PbSnBa2O6 (space group C2/m); MACE-MPA-0 (machine-learned potential); ΔE_f -2.1 eV per atom
Sn2InAu (space group P4mm); r2SCAN+D3(BJ)-ATM; ΔE_f 0.0 eV per atom